Q: What does TPSS give for BaMnPSb [I4/mmm, No. 139]?
A: The largest spin moment on one atom is 3.377 μB.